r²SCAN predicts that BaMgPtAl (space group R3m) has an interband contribution to ε_2 at 0.5 eV of 37, an interband contribution to ε_2 at 0.75 eV of 21, an interband contribution to ε_2 at 1 eV of 19, an interband contribution to ε_2 at 1.25 eV of 22, an interband contribution to ε_2 at 1.5 eV of 17 and an interband contribution to ε_2 at 2 eV of 9.1. r²SCAN gives La2NiCuC (space group P4/mmm) a wavelength of the dip in reflectivity of 660 nm and a reflectance at the local minimum of the reflection spectrum of 48 %. r²SCAN predicts that Y3SeO7 (space group C222_1) has a number of 4d electrons per yttrium atom in filled states of 1.1, an occupied Y 4d band center relative to the Fermi level of -3.90 eV, a number of 4p electrons per selenium atom in filled states of 1.7, an occupied Se 4p band center relative to the Fermi level of -7.31 eV, a number of 2p electrons per oxygen atom in filled states of 4.8 and an occupied O 2p band center relative to the Fermi level of -3.60 eV. r²SCAN gives BaMg9Pd3 (space group C2/m) (remark: metallic, and in good metals electrons carry most of the heat) a bulk-to-shear modulus ratio of 2.62, a longitudinal speed of sound of 4.34 km/s, a transverse speed of sound of 2.18 km/s, an average acoustic velocity of 2.45 km/s, a Debye temperature T_D of 263 K and an amorphous limit of the lattice thermal conductivity of 0.63 W/(m·K). r2SCAN+rVV10 gives K4PaNp3S8 (space group R-3m) a ħω_p of 0.86 eV, a Fermi velocity v_F (rms) of 1.73 ×10⁵ m/s, a figure of merit ρ_0λ of 123 ×10⁻¹⁶ Ω m², an ω_p,min of 0.84 eV, a maximum plasma energy ħω_p of 0.90 eV and a ρ_0λ along the best axis of 116 ×10⁻¹⁶ Ω m². r2SCAN shifted to the HSE06 gap predicts that Cs3Nd2HoO6 (space group C2/m) (remark: 4f levels left out) has a threshold energy for direct absorption of 1 per micrometer of 4.06 eV, a calculated blueshift of the absorption onset from the bandgap of 0.11 eV, a threshold energy for direct absorption of 10 per micrometer of 5.56 eV, a linear absorption coefficient (direct transitions, 589 nm) of 0.00 per μm and a maximum theoretical PV efficiency for a 0.5-micrometer-thick absorber (direct absorption only) of 0.0 %. r²SCAN predicts that V2W5 (space group C2/m) has a reflectance at 450 nm of 54 %, a reflectance at 550 nm of 55 %, a reflectance at 633 nm of 58 % and a reflectance at 650 nm of 58 %. r2SCAN+U gives Cr14MoO24 (space group P-1) a ΔH_f of -2.27 eV/atom. HSE predicts that RbPbSbBr6 (space group P312) has a calculated direct band gap of 3.39 eV, a calculated band gap including spin-orbit coupling of 3.06 eV and a calculated smallest direct gap including spin–orbit coupling (SOC) of 3.06 eV. r2SCAN+rVV10 predicts that CsTl2U3S8 (space group Cm) has an electron effective mass of 2.60 m0. r2SCAN+U gives Ca2AcUO6 (space group R3) an energy separation to the next valence band of the same spin of 1.34 eV and an energy offset to the valence-band maximum of the other spin channel of 1.29 eV. r²SCAN predicts that ZrPo (space group P63/mmc) has a CIE 1976 lightness of 77, a CIELAB a* of -2, a b* (CIELAB color) of 7 and a C* of 8. r²SCAN gives Co7Pd (space group Fm-3m) a mean atoms-in-molecules (AIM) basin volume for Pd of 14.6 Å^3 and a mean atoms-in-molecules (AIM) basin volume for Co of 11.0 Å^3. r²SCAN predicts that Sc3Fe4Si4 (space group Immm) has a d ln M/d ln V of 1.22 and a bulk modulus of 121 GPa. r²SCAN predicts that BaZrO3 (space group R-3) has a number of 5p electrons per barium atom in filled states of 5.9, an occupied Ba 5p band center relative to the valence band maximum of -10.49 eV, a number of 4d electrons per zirconium atom in filled states of 1.8, an occupied Zr 4d band center relative to the valence band maximum of -2.44 eV, a number of 2p electrons per oxygen atom in filled states of 5.1 and an occupied O 2p band center relative to the valence band maximum of -1.48 eV. r2SCAN+U predicts that Ca2CoTaO6 (space group P2_1/m) has a net magnetic moment μ of 0.00 μ_B/atom. r²SCAN gives YNi4Rh (space group Cmmm) a site-projected magnetic moment of Y of -0.07 μB and a site-projected magnetic moment of Rh of 0.34 μB. r²SCAN gives Pd3RhTe2 (space group Ibam) a volume-normalized absorption cross section of a small nanosphere in water (400–700 nm) of 20 μm²/μm³ and a volume-normalized absorption cross section of a small nanosphere in water (700–1350 nm) of 5.4 μm²/μm³. r²SCAN gives Zr2IrSi (space group Amm2) a ΔH_f of -0.95 eV/atom. r²SCAN predicts that W2Rh4Pt3 (space group C2/m) has a density of states at the Fermi level of 0.89 per eV per atom. r²SCAN gives Zr4Rh (space group I4/m) a cell volume per atom of 20.8 Å3/atom. r²SCAN gives LaPd4Cu2Al (space group R-3m) a density of states at the Fermi level of 0.43 per eV per atom. r2SCAN+rVV10 predicts that Mn2TaSe6 (space group C2/m) has a d ln M/d ln V of 0.40 and a bulk modulus of 30.4 GPa. r²SCAN gives Hf6TiSb2 (space group P-62m) a d_NN(Hf–Ti) of 2.68 Å and a d_NN(Hf–Sb) of 2.94 Å. r²SCAN predicts that MnIn12 (space group Im-3) has a d ln M/d ln V of 0.35 and a bulk modulus of 42.8 GPa. r²SCAN predicts that Fe5CoSi2 (space group P-4m2) has a shear modulus G of 82.7 GPa, a Young's modulus of 216 GPa, a ν of 0.31, a crystal density of 7.44 g/cc, a bulk modulus of 187 GPa and a universal anisotropy factor A_U of 2.9. r2SCAN+rVV10 predicts that C15H11NOS2 (space group P-1) has a cell volume per atom of 10.5 Å3/atom. r2SCAN+rVV10 predicts that NbVCSe2 (space group P3m1) has a shear modulus G of 47.6 GPa, a Young's modulus of 117 GPa, a ν of 0.22, a crystal density of 6.46 g/cc, a bulk modulus of 55.6 GPa and a universal anisotropy factor A_U of 4.4. r²SCAN gives MnFe8 (space group I4/mmm) a ΔH_f of 0.05 eV/atom. r²SCAN gives Ca2MnS3 (space group Pnma) a second-order elastic constant C44 of 21.4 GPa, a second-order elastic constant C55 of 34.2 GPa and a second-order elastic constant C66 of 35.6 GPa. HSE gives NaOsAsO6 (space group C2) a calculated direct band gap of 1.92 eV. r²SCAN gives orthorhombic perovskite PrRhO3 a second-order elastic constant C44 of 48.5 GPa, a second-order elastic constant C55 of 115 GPa and a second-order elastic constant C66 of 78.1 GPa.